Computed values

At the DD-RSH-CAM with spin-orbit coupling level, behierite (TaBO4) shows a calculated smallest vertical gap relative to the band gap Eg, both from DD-RSH-CAM of 0.05 eV. At the DFT-r2SCAN level, the (001) surface of Zn2SnON2 [I-4m2] shows a surface energy γ of 1.71 J/m². According to DFT-r2SCAN, Ba2Sc2O5 [Pbam] has a magnetic moment per atom of 0.00 Bohr magnetons per atom. According to r²SCAN+rVV10, a (510)-oriented surface of SnSb2 [Cmmm] has an E_vac − EF of 4.24 eV. According to r²SCAN+DMFT at 600 K with no U on the anions, paramagnetic, from the conductivity under 0.5 eV, Ti3Sc5N8 [R-3m] has a plasma energy from the DMFT conductivity integrated up to 0.5 eV of 5.11 eV. According to r²SCAN+rVV10, a (310)-oriented surface of TlGeO3 [Pm-3m] (remark: perhaps lowered by a distortion) has a surface energy γ of 0.73 J/m². According to DFT-r2SCAN, Sn7Ti6O26 [P2_1] has a modulus of elasticity in shear of 95 GPa and a Young's modulus of 244 GPa. At the strained cells' stresses (r²SCAN+rVV10) level, AuBeCuGeTe4 [I-4] (temperature: 600, bands: hse06, carriers: electrons, doping: 19) shows a P-wave modulus M as provided to AMSET of 95 GPa. At the DFT-r2SCAN level, Co3Si7 [Im-3m] shows a modulus of elasticity in shear of 121 GPa and a Young's modulus of 299 GPa. According to optB86b-vdW, GeP2 [P-3m1] has an average volume per atom of 16.4 Å3/atom. At the DFT-r2SCAN level, defect chalcopyrite Ga2ZnS4 [I-4] shows a heat of formation of -0.89 eV per atom. According to DFT-r2SCAN, PtSi2 [Fm-3m] has a modulus of elasticity in shear of 22 GPa and a Young's modulus of 64 GPa. At the r²SCAN+U level, brannerite-type V2MgO6 shows a calculated density of 3.66 g cm⁻³ and a signed distance to the hull of all other phases (positive above) of 12 meV/atom. According to DD-r²SCANH with spin-orbit coupling, gamma-Y2Si2O7 [P21/c] has a calculated energy gap of 8.45 eV. According to DFT-r2SCAN, Al7B18 [R-3m] has a bulk modulus B of 187 GPa. At the r²SCAN+U level, CuAgO2 [I4_1/a] (temperature: 300) shows a largest eigenvalue of κ_lat (r2SCAN+U, phonon BTE, T = 300 K) of 4.56 W m-1 K-1, an average lattice thermal conductivity of the isotopically pure crystal at 300 K (BTE, r2SCAN+U) of 4.16 W m-1 K-1, a r2SCAN+U BTE 4ph share of heat-carrying phonon scattering at T = 300 K of 12.5 %, a MFP above which phonons contribute half of κL at 300 K from the Boltzmann transport equation with r²SCAN+U of 8.1 nm, a r2SCAN+U phonon thermal conductivity in the a direction at 300 K from Boltzmann transport theory of 3.91 W m-1 K-1 and a r2SCAN+U phonon thermal conductivity in the b direction at 300 K from the Boltzmann transport equation of 3.91 W m-1 K-1. According to DFT-HSE06, Li3Sr2NbP4 [P-3m1] has a heat of formation of -0.98 eV per atom. According to HSEsol, MgBe4Te5 [P21] has a magnetic moment per atom of 0.00 Bohr magnetons per atom. At the DFT-PBEsol level, MoZrGe [I4/mmm] shows a magnetic moment per atom of 0.00 Bohr magnetons per atom. According to DFT-r2SCAN, Cs2TiSnW2O16As2 [P3] has an average volume per atom of 18.1 Å3/atom. According to DFT-HSE06, HfCs4Se4 [P-43n] has a calculated smallest direct band-gap energy Eg,dir of 3.70 eV. According to DFT-r2SCAN, a (100)-oriented surface of PbBi2Si3O12Te [P2_13] has an ionization potential (IP) of 6.21 eV. At the DFT-r2SCAN level, PtCo6TiHf6CaSb7As [R3m] shows a bulk modulus B of 126 GPa. According to r²SCAN+U with independent particles and r²SCAN+U's gap, at long wavelengths, MoTiLiO4 [P4_122] has a static birefringence Δn (IPA) of 0.009 and an index of refraction n(λ → ∞) at the independent-particle level of 2.27.